Simulation summary

| compound | case | method | remark | IR intensity per cell from the dynamic dipole normal to the surface [km/mol] |
|---|---|---|---|---|
| α-cristobalite SiO2(101) with 4.9 single silanols per nm² | band of the twist of CH2 bonded to two C (mixed with the bend of CH bonded to two C and Ir; the lower in wavenumber of 2 such; one mode per cell) at the reacting site after the step O-H* + Ir(MeCp)(chd) → O-Ir(chd)* + MeCpH (chd = 1,3-cyclohexadiene), 1.6 nm² cell | r2SCAN+rVV10 | not checked against measurements; the product may have lower forms | 0.0 |